Calculated properties

PtS (Fm-3m)
functional: HSE06
remark: doubtful: it includes the strain energy of another functional's geometry
energy relative to the P42/mmc phase: 642.2 meV atom⁻¹

NiFe (P42/mmc), started as Pmmm
functional: SevenNet-l3i5 (machine-learned potential)
energy relative to the P42/mmc phase: 0.00 meV atom⁻¹

Ti2VAu (Ama2)
functional: PBEsol+SOC
remark: doubtful: it includes the strain energy of another functional's geometry
energy relative to the P42/mmc phase: -11.19 meV atom⁻¹